DFT results

Si_W in a-W39Si23N38, arithmetic mean over sites
functional: RPBE on r2SCAN geometries
remark: not checked against measurements; a learned potential made the glass
formation energy of the substitutional atom, bulk Si and W references: 0.20 eV

one sulfur atom incorporated on the scandium sublattice in the outermost plane of the scandium-terminated (010) face of ScSi, lattice constants c < a < b, S shifts off the site in the relaxed structure
functional: RPBE on rescaled rev-vdW-DF2 geometries
remark: the same calculation in rev-vdW-DF2 missed its lab check on pure metals; metastable, as the impurity lies over 1 eV lower away from the site
ΔE for host + H2S(g) → host with S replacing one Sc + H2(g) + Sc(s): 1.36 eV
segregation energy ΔE_seg referenced to a like site 4.8 Å beneath the surface (negative values favour this site): -1.30 eV

substitutional Nb on one Si site 5.6 Å below the Si-terminated ZrSi2(021) surface, lattice constants c < a < b, Nb shifts off the site in the relaxed structure
functional: rev-vdW-DF2
remark: this method missed its lab check on pure metals
formation energy of substitutional Nb on the Si site (referenced to the elemental solids): 1.72 eV

Ir in place of one Ti atom 1.3 Å below the Al-terminated γ-TiAl(110) surface, indices of the four-atom cell
functional: r2SCAN+rVV10 on rescaled rev-vdW-DF2 geometries
remark: the same calculation in rev-vdW-DF2 missed its lab check on pure metals; the slab may have a lower magnetic state
formation energy of substitutional Ir on the Ti site (referenced to the elemental solids): -1.09 eV
segregation energy ΔE_seg referenced to a like site 4.2 Å beneath the surface (negative values favour this site): -0.56 eV